Simulation summary

Compound & Symmetry & Case & Functional & Remark & Result \\
\hline
monoclinic HfO2 & P21/c & Nb on Hf's site next to Sr on Hf's site, charge 0, spin 1/2, about C1 symmetry, nucleus: Nb with 7 O at 1.83 to 2.27 Å, part of the defect, 3.87 Å from the atom with the most spin & DD-PBE0 on HSE06 geometries & this charge is never the stable one & net spin on the atom (in its Voronoi cell) 0.000 electrons \\
4H-SiC & - & substitutional boron impurity at the carbon site next to the fluorine interstitial (B_C–F_i), 4H polytype, charge -1, spin 1/2, on the quasi-cubic site of C, about Cs symmetry, nucleus: Si with 3 C at 1.88 to 1.90 Å and 1 B at 1.91 Å, 1.91 Å from the atom with the most spin & HSE06 & this charge is never the stable one & net spin on the atom (in its Voronoi cell) 0.056 electrons; net s spin on the atom (in its PAW sphere) 0.004 electrons; net p spin on the atom (in its PAW sphere) 0.025 electrons; net d spin on the atom (in its PAW sphere) 0.012 electrons \\